DFT results

- hydroxylated α-cristobalite SiO₂(101) (single silanols, 4.9 OH/nm²), band of the Si-O stretch of O bonded to La and Si (mixed with the antisymmetric Si-O stretch of O bonded to La and two Si; one mode per cell) at the reacting site before the step La-O-H* + Hf(NMe2)4 → La-O-Hf(NMe2)3* + HNMe2 (earlier: LaCp3 binds at O-H and loses Cp as CpH, then H2O replaces the grafted group's Cp with OH, releasing CpH (twice)), 1.6 nm² cell: r²SCAN+rVV10 (remark: such values missed their lab check in r2SCAN+rVV10; other bonds also changed, which the equation doesn't show) harm. freq. 1024 cm⁻¹, harmonic frequency of the deuterated isotopologue (D replacing H) 1018 cm⁻¹